Calculated properties

1. HBr-induced splitting of Ti(OH)3-OTi(OH)3 (TiO2 model cluster) at its Ti–O bond under aqueous conditions, 3 additional explicit water molecules, 1 M preassociated etchant, incoming ligand binds to the metal first: PBE0-D3(BJ)/SMD//B3LYP-D4 (remark: this method missed its lab check; includes the metal's uptake of water; the metal may hold too few waters; forms with a further bridge, which can be much lower, were left out) G(reactant complex) − G(separated reactants) at 25 °C -24.9 kJ mol⁻¹, G_rel of the 1st TS (forming Ti–Br bond, 25 °C, zero at separated reactants) 20.7 kJ mol⁻¹, relative Gibbs energy ΔG of the intermediate (bond uncleaved, incoming non-water group bound to the metal, 25 °C, separated reactants as zero) 17.3 kJ mol⁻¹
2. H3PO4-induced splitting of Si(OSiH3)F2-OSiH3 (SiO2 model cluster) at its Si–O bond under aqueous conditions, 1 M etchant, 6 more waters treated explicitly, associative channel: r²SCAN-D4/SMD//B3LYP-D4 (remark: this method missed its lab check) G(reactant complex) − G(separated reactants) at 25 °C 25.9 kJ mol⁻¹, ΔG_TS1 vs. isolated reactants (Si–O bond making plus 2 H transfers, T = 25 °C) 48.6 kJ mol⁻¹, G(first intermediate, adduct) − G(separated reactants) at 25 °C 29.2 kJ mol⁻¹, Gibbs energy ΔG at 25 °C of transition state 2 (3 hydrogen transfers) referenced to infinitely separated reactants 52.1 kJ mol⁻¹, ΔG(IM2) relative to isolated reactants (adduct, T = 25 °C) 59.3 kJ mol⁻¹, free energy of the third transition state (Si-O bond breaking) with respect to the isolated reactants at 25 °C 62.4 kJ mol⁻¹
3. hydrolytic Si–N scission by the acid H3O⁺(aq) in a Si(OH)3-NHSiH3 cluster representing silicon nitride, 1 M etchant, 4 more waters treated explicitly, associative channel: LC-ωPBE-D3(BJ)/SMD//B3LYP-D4 (remark: this method missed its lab check) G(reactant complex) − G(separated reactants) at 25 °C 19.8 kJ mol⁻¹, G_rel of the 1st TS (forming Si–O bond, 25 °C, zero at separated reactants) 36.1 kJ mol⁻¹, G(first intermediate, adduct) − G(separated reactants) at 25 °C 10.7 kJ mol⁻¹, ΔG(IM2) relative to isolated reactants (adduct, T = 25 °C) 27.6 kJ mol⁻¹, free energy of the third transition state (Si-N bond breaking) with respect to the isolated reactants at 25 °C 34.3 kJ mol⁻¹, Gibbs free energy change from the separated reactants to the product complex at 25 °C -32.8 kJ mol⁻¹
4. Si–Si bond cleavage by water in the Si cluster model Si(SiH3)F2-SiH3 in the aqueous phase, in neat water with 4 additional explicit waters, associative route: LC-ωPBE-D3(BJ)/SMD//B3LYP-D4 (remark: this method missed its lab check) G(reactant complex) − G(separated reactants) at 25 °C 26.5 kJ mol⁻¹, Gibbs free energy of the first transition state (Si-O bond formation and H transfer) relative to the separated reactants at 25 °C 37.4 kJ mol⁻¹, ΔGIM relative to the sum of the isolated reactants (adduct intermediate, T = 25 °C) 26.0 kJ mol⁻¹, free-energy change at 25 °C on going from the separated reactants to the second transition state (in which Si–Si breaks and H is transferred) 89.7 kJ mol⁻¹, Gibbs free energy change from the separated reactants to the product complex at 25 °C -93.3 kJ mol⁻¹